Calculated properties

1. O vacancy in a stack of amorphous HfO₂ sandwiched between Ti₃AlC(001) electrodes, 7.4 Å from the electrode's outer plane at interface 2, in the amorphous HfO2, at a site bonded to 3 Hf, 7.2×10¹³ per cm²: DFT-r2SCAN (remark: one site in one model; not checked against measurements) formation energy at the electrode's Fermi level (against O2 molecules) 6.34 eV, scavenging energy to move this site's O into the electrode (negative if favourable) (between the electrode's inner atoms) 1.98 eV, scavenging energy to move this site's O into the electrode (negative if favourable) (in a vacancy of C that the electrode already has) 0.48 eV, energy to move this site's O to the nearer interface (negative if favourable) 0.86 eV
2. interstitial H in a stack of amorphous SiO2 between Ru(0001) electrodes with 1.1 more O per nm², 9.7 Å from the electrode's outer plane at interface 1, in the amorphous SiO2, 10.5×10¹³ per cm²: DFT-HSE06 (remark: one site in one model; a lone defect's would differ; includes a false magnetism of the electrode; far spins add noise; only one void was searched; not checked against measurements) formation energy at the electrode's Fermi level (against H2 molecules) 1.75 eV
3. N vacancy in a stack of amorphous Al₂O₃ sandwiched between TiN(001) electrodes, in the electrode's outer plane at interface 1, at a site bonded to 1 Al + 5 Ti, 8.6×10¹³ per cm²: DFT-r2SCAN (remark: one site in one model; not checked against measurements) formation energy at the electrode's Fermi level (against N2 molecules) 3.74 eV
4. an N vacancy in a stack of amorphous HfO2 between TiN(111) electrodes with 5.2 more O per nm², 3.6 Å inside the electrode from interface 1, at a site bonded to 6 Ti, 8.6×10¹³ per cm²: DFT-PBEsol (remark: one site in one model; not checked against measurements) formation energy at the electrode's Fermi level (against N2 molecules) 2.80 eV
5. oxygen vacancy in TaN(001)/a-HfO₂/TaN(001) stack (+4.8 O/nm²), 6.1 Å from the electrode's outer plane at interface 2, in the amorphous HfO2, at a site bonded to 3 Hf, 8.0×10¹³ per cm²: DFT-HSE06 (remark: one site in one model; includes a wider rearrangement of the stack; a lone defect's would differ; not checked against measurements) formation energy at the electrode's Fermi level (against O2 molecules) 5.05 eV, scavenging energy to move this site's O into the electrode (negative if favourable) (in a vacancy of N that the electrode already has) 3.51 eV, energy to move this site's O to the nearer interface (negative if favourable) 2.52 eV
6. H_i in a supercell of m-ZrO₂(010) between TiN(001) electrode slabs with an added 5.5 O per nm², 7.6 Å from the electrode's outer plane at interface 1, in the monoclinic ZrO2, 9.2×10¹³ per cm²: DFT-HSE06 (remark: one site in one model; only one void was searched; not checked against measurements) formation energy at the electrode's Fermi level (against H2 molecules) 0.85 eV
7. substitutional N at the O site in an amorphous SiO₂ stack between W(110) electrodes with 1.8 extra O/nm², 1.3 Å from the electrode's outer plane at interface 1, at a site bonded to 1 Si + 2 W, 8.8×10¹³ per cm²: DFT-HSE06 (remark: one site in one model; not checked against measurements) formation energy at the electrode's Fermi level (against N2 molecules and O2 molecules) 2.01 eV
8. La on Hf's site in a stack of amorphous HfO2 and amorphous SiO2 between TiN(001) electrodes with 1.7 more O per nm², 2.9 Å from the electrode's outer plane at interface 1 (with the amorphous HfO2), at a site bonded to 1 N + 6 O, 8.6×10¹³ per cm²: DFT-PBEsol (remark: one site in one model; includes a wider rearrangement of the stack; not checked against measurements) formation energy at the electrode's Fermi level (against double hcp La and hcp Hf) 0.71 eV